Ba3ScTe5 (P63/mcm)
functional: HSE06 with spin-orbit coupling
abs(E_node − EF) for the nearest Weyl or Dirac node (HSE06): 1.39 eV
momentum-space separation Δk of the Weyl nodes nearest the Fermi energy from HSE06: 0.00 Å⁻¹
log10 of the conduction electron concentration in cm⁻³ at room temperature (HSE06): 21.2
minimum HSE06 gap on a sphere enclosing the nearest Weyl or Dirac point: 0.083 eV
distance between the Fermi level and the nearest Dirac point by HSE06: 1.39 eV